Calculated properties

We ran DFT (r2SCAN) on MgBeO2 (#122) and found that its calculated direct band gap is 5.55 eV.
When 1T-IrTe2 is calculated with G0W0@r2SCAN, the G0W0 quasiparticle lifetime of electrons 2 eV above the Fermi level is 14.1 fs, the electron IMFP at 2 eV (G0W0) is 7.6 nm, the electron IMFP at 5 eV (G0W0) is 2.2 nm, the quasihole lifetime at 2 eV from one-shot GW is 3.6 fs and the hole λ_inel (2 eV, G₀W₀) is 1.1 nm.
We ran Boltzmann equation in PET-MAD, on a structure that the potential relaxed and DFT didn't on ordered Mg0.5Cd0.5S (#115) (temperature: 300) and found that its isotropic average of the lattice thermal conductivity κ_l at 300 K from MLP-based BTE calculations is 8.78 W m-1 K-1, its lattice thermal conductivity (LTC) along the highest-LTC direction, MLFF-based BTE, 300 K is 10.09 W m-1 K-1, its lattice thermal conductivity along the least conductive direction at 300 K (BTE, machine-learned potential) is 6.16 W m-1 K-1, its κ_ph anisotropy ratio (max/min, 300 K, MLFF + BTE) is 1.64, its MLIP-BTE average κ_lat at 300 K with no isotope scattering is 9.08 W m-1 K-1 and its average phonon linewidth as a percentage of frequency at 300 K from a BTE calculation with a machine learning potential (MLP) is 1.04 %.
When Cs4Hg3ZnIn2Ga2Te12 (#15) is calculated with DFT (r2SCAN), the density ρ is 5.41 g/cm^3, the energy above the convex hull of competing phases is 1 meV atom⁻¹ and the crystal binding energy relative to isolated atoms is 2.52 eV/atom.